Calculated properties

compound	symmetry	method	Vzz at the Si nucleus [×10²¹ V/m²]	EFG asymmetry (Si)	Vzz at the O nucleus [×10²¹ V/m²]	EFG asymmetry (O)	O NQCC (absolute value) [MHz]	highest ν_NQR(O) [MHz]
C7H10OS4Si	P-1, no. 2	r2SCAN+rVV10	-1.52	0.38	-12.4	0.26	7.68	2.27